Simulation summary

- MgZnGa4O8 (F-43m): HSE theoretical band gap 4.7 eV; vs observed: Zn0.5Mg0.5Ga2O4 (alloy, spinel, Fd-3m): optical gap 4.75 eV (single crystal, 298 K, direct, from α² extrapolation, optical absorption)
- Fr2AgAsCl6 (Fm-3m), +1.2% biaxial strain in the (001) plane: DD-RSH-CAM theoretical band gap 3.0 eV
- Al3As2Sb (I-4m2): DD-PBE0 theoretical band gap 1.7 eV
- RuCuAl4 (P3m1): HSE03 theoretical band gap 0.0 eV